According to DFT-r2SCAN, Mg3RhPd2In3 (P-62m) has a (ρλ)_max (worst transport axis) of 15.2 ×10⁻¹⁶ Ω m². At the DFT-r2SCAN level, Y₄NiZn₃ intermetallic (P4/mmm, No. 123) shows a K_0 of 70 GPa. At the DFT-r2SCAN level, La2CdRhO6 (P21/c) shows a convex hull distance ΔE_hull of 9 meV per atom, an E_coh per atom of 5.55 eV atom⁻¹ and a crystallographic density D_x of 7.22 g/cc. At the DFT-HSE06 level, the lithium iron platinum oxide Li₂Fe₃PtO₈ (R3̄m, No. 166) shows a computed bandgap energy of 0.00 eV.